formula  symmetry  system  theory  remark  result
GeS2O8  C2/m, monoclinic  F at the O position (site 2 of 3), 1 in 24  rVV10  -  total magnetization of the cell 1 μ_B; largest on-site spin moment 0.230 μ_B
Sr3HfV2O9  P-3m1, trigonal  neutral Sr vacancy (site 1 of 2), 30-atom cell  HISS  -  total magnetization of the cell 2 μ_B; largest on-site spin moment 0.573 μ_B
Te4O9  R-3, rhombohedral  Pb at the Te position (6-fold site), 1 in 8  rev-vdW-DF2  doubtful: the moment doesn't fit the electron count, so bands are partly filled on this k-mesh  total magnetization of the cell 0.669 μ_B; largest on-site spin moment 0.053 μ_B
hexagonal perovskite Ba5Ta4O15  -  Cs at the Ba position (site 1 of 3), 1 in 5  LDA  doubtful  total magnetization of the cell 0.477 μ_B; largest on-site spin moment 0.050 μ_B
In2MnZr2S6  C2/m, monoclinic  neutral Cu interstitial defect, 33-atom cell  SCAN+rVV10  not the ground state  total magnetization of the cell 14.04 μ_B; largest on-site spin moment 4.350 μ_B
Ga2AlAsSe3  Cm  Hg substituting for Al, 1 in 6  HSE06  doubtful  total magnetization of the cell 0.000 μ_B
hollandite KCr4O8  -  neutral O vacancy (site 1 of 2), 26-atom cell  HSEsol  -  total magnetization of the cell 20 μ_B; largest on-site spin moment 2.372 μ_B
MgCdZnS3  Cm, monoclinic  neutral Mg vacancy, 36-atom cell  r2SCAN  -  total magnetization of the cell 2 μ_B; largest on-site spin moment 0.316 μ_B
VMoNbS6  -  neutral S vacancy (next to 1 Nb and 2 V) in a sheet, 27-atom cell  r2SCAN+rVV10  doubtful: the moment doesn't fit the electron count, so bands are partly filled on this k-mesh  total magnetization of the cell 3.125 μ_B; largest on-site spin moment 0.748 μ_B
MgScInS4  Imma, orthorhombic  As at the S position (next to 1 In, 2 Mg and 1 Sc), 1 in 16  HSE06  doubtful: a hybrid seldom loses a moment, so this one has probably kept a false state from its start  total magnetization of the cell 0.000 μ_B; largest on-site spin moment 0.000 μ_B
NiAl2O4  I41/amd, tetragonal  Be at the Al position, 1 in 8  HSE12s  -  total magnetization of the cell 9 μ_B; largest on-site spin moment 1.949 μ_B
Sc2Se2Te  Immm, orthorhombic  Sb at the Te position, 1 in 9  PBEsol  doubtful: the moment doesn't fit the electron count, so bands are partly filled on this k-mesh  total magnetization of the cell 0.750 μ_B; largest on-site spin moment 0.263 μ_B